{"formula": "AlBi3S6", "sg": "Cmc21, orthorhombic", "xc": "AMSET without the carriers' screening of phonons (r²SCAN's bands fitted to HSE06's, with spin-orbit coupling)", "mobility of holes at 600 K by AMSET [cm²/(V s)]": 2, "peak power factor with holes at 600 K by AMSET [μW/(cm K²)]": 8.4, "Seebeck coefficient with 10¹⁹ holes per cm³ at 600 K by AMSET [μV/K]": 555, "peak figure of merit with holes at 600 K for an assumed lattice": 0.43, "mobility of holes at 600 K by AMSET along the second-best axis [cm²/(V s)]": 2, "rate at which polar phonons scatter holes in the pure crystal at 600 K [per ps]": 398.9}
{"formula": "YAlO3", "sg": "Pnma", "xc": "G0W0 with the Bethe-Salpeter equation (from r²SCAN)", "calculated optical gap by G0W0 and the Bethe-Salpeter equation [eV]": 7.71, "energy of the lowest direct exciton by G0W0 and the Bethe-Salpeter equation [eV]": 7.71, "calculated binding energy of the exciton that the optical gap counts [eV]": 0.66}
{"formula": "ZnV3", "sg": "Cmmm, orthorhombic", "xc": "r²SCAN", "formation energy [eV per atom]": -0.04}
{"formula": "CaGeO3 wollastonite", "sg": "P-1, triclinic", "xc": "r²SCAN", "lattice thermal conductivity along a at 300 K by the Boltzmann equation in r2SCAN [W/(m K)]": 2.92, "lattice thermal conductivity along b at 300 K by the Boltzmann equation in r2SCAN [W/(m K)]": 2.91, "lattice thermal conductivity along c at 300 K by the Boltzmann equation in r2SCAN [W/(m K)]": 2.42, "free path beyond which half of the heat is carried at 300 K by the Boltzmann equation in r2SCAN [nm]": 47.1, "mean lattice thermal conductivity with one isotope of each element at 300 K by the Boltzmann equation in r2SCAN [W/(m K)]": 2.77, "share of the heat-carrying phonons' scattering that is by four-phonon collisions at 300 K by the Boltzmann equation in r2SCAN [%]": 15.7}
{"formula": "ZrSc3O", "sg": "Cm, monoclinic", "xc": "Meep, on r²SCAN", "wire-grid extinction ratio at 365 nm [dB]": 18.9, "wire-grid transmittance at 365 nm [%]": 63}
{"formula": "Ag2ZnSiSe3S", "sg": "Cm", "xc": "HSE06", "formation energy [eV per atom]": -0.50}
{"formula": "AlSb(BO3)2", "sg": "R-3", "xc": "r²SCAN", "electronic permittivity": 4.14, "lowest optical vibration at Γ [cm⁻¹]": 122, "highest vibration at Γ, with the longitudinal shift [cm⁻¹]": 1384}
{"formula": "V3Mn2O8", "sg": "C2/m, monoclinic", "xc": "r²SCAN+rVV10", "bulk modulus [GPa]": 160}